Simulation summary

PBEsol on HSE06 geometries gives a pair made of a F interstitial and a Mo dopant on an In site in bixbyite indium sesquioxide (charge +1, spin 1/2, on the In site with 6 O at a mean 2.19 Å, about C1 symmetry, nucleus: In with 6 O at 2.13 to 2.22 Å, 3.42 Å from the atom with the most spin) a quadrupolar coupling constant CQ of ¹¹⁵In of 184 MHz and a net unpaired spin inside the atomic Voronoi polyhedron of 0.010 electrons.
r2SCAN with a full core hole predicts that an O atom (neighbours Ga at 1.88 Å (which has 5 O), Zn at 1.91 Å (4 O), Zn at 1.98 Å (5 O), Zn at 2.34 Å (5 O)) in amorphous ternary oxide containing gallium and zinc in a mole ratio of 1 to 1 (pristine, quenched model 4, 1 eV broadening, energies calibrated against the measured ZnO peak) (remark: such values missed their lab check; a learned potential made the glass) has an O K-edge absorption threshold (taken at a cross-section of 0.25 Mb) of 532.34 eV, an O K-edge XAS intensity-weighted average energy (IWAE, 528–548 eV) of 538.78 eV, an O K-edge XANES peak energy (peak 1 of 3) of 534.3 eV, an energy of the 2nd of 3 peaks in the O K-edge XANES of 537.9 eV and a position of the 3rd of 3 oxygen K-edge X-ray absorption peaks of 547.1 eV.
LAK on r2SCAN geometries predicts that an O atom (bonded to 2 In and 2 Zn; 3.69 Å from the defect) at an O vacancy with one H 3.6 Å away (charge -1; as H on metal; the missing O was bonded to 1 In and 3 Zn; the metals nearest to the vacant site are In at 2.0 Å, Zn at 2.1 Å, In at 2.4 Å, In at 2.6 Å and Zn at 3.1 Å) in amorphous ternary oxide containing indium and zinc in a mole ratio of 1 to 1 (remark: such values missed their lab check; a learned potential made the glass; it may ionize in a larger cell; metals trap two of the electrons, and in HSE06 such forms are almost never as stable as charge +1) has a ¹⁷O C_Q of 1.46 MHz.
TASK predicts that an O vacancy with added H and F near the interface of SiO2 on Si0.75Ge0.25(001) strained to Si (0.3 Å into the Si0.75Ge0.25 from interface 1) (remark: one site in one model; one charge is only metastable; the same calculation in HSE06 missed its lab check) has a thermodynamic charge-state transition energy (+2/0) from the valence band top of Si0.75Ge0.25 of -1.05 eV and a thermodynamic charge-state transition energy (+1/0) from the valence band top of Si0.75Ge0.25 of -2.43 eV.
RPBE//rev-vdW-DF2 gives the CH3CHCH2* → CH3CHCH* + H* step on the (001) face of Al/Cu-terminated η2-CuAl, indexed with b < c < a an Ea from the adsorbed reactant of 1.30 eV and an ETS − E(gas-phase reactant) of 0.73 eV.
r2SCAN gives a Zn atom (neighbours O at 1.90, 1.95 and 1.98 Å; nearest metal Ga at 3.02 Å; 2.55 Å from the defect) at interstitial H (charge +1; as a hydroxyl; nearest metals Ga at 2.3 Å, Ga at 2.5 Å, Zn at 2.6 Å, Ga at 2.6 Å and Zn at 3.1 Å) in amorphous Ga-Zn oxide (Ga:Zn = 5:1) (remark: not checked against measurements; a learned potential made the glass; without the cell's charged background, about 0.2 eV higher per unit of positive charge; with the core hole its sign may differ) an initial-state Zn 1s core-level binding energy shift relative to the Zn average in the defect-free film of 0.69 eV and a Zn 1s binding energy shift in the initial-state approximation, relative to the same atom without the defect of 0.70 eV.
PBEsol ΔSCF on r2SCAN+rVV10 geometries predicts that a surface Si atom (bonded to 3 O, and to Cl of the adsorbate; 0.6 Å below the adsorbate-free surface's top heavy atom) beside the adsorbed product of the step HfCl4 → HfCl3* + Cl* on bare α-quartz SiO2(0001) surface closed by Si–O–Si bridges (coverage = 0.70/nm2) (remark: its lab check passed, but had no case like this; the product may have lower forms) has a BE(Si 2p3/2) relative to E_vac of the surface prior to adsorption (single-line experimental calibration) of 108.74 eV and a Si 2p3/2 chemical shift referenced to the substrate's own Si 2p3/2 line of 0.01 eV.
r2SCAN gives vacancy-mediated Pt diffusion in cubic gold dialuminide [Fm-3m, no. 225] (starting from Pt_Al + V_Al, lowest-energy pair with Pt moved to the Au site) (remark: not checked against measurements; activation energies built on it missed their lab check) a migration barrier in all three dimensions of 1.54 eV and a highest transition-state energy among the impurity hops, referenced to the ground-state impurity–vacancy complex of 1.54 eV.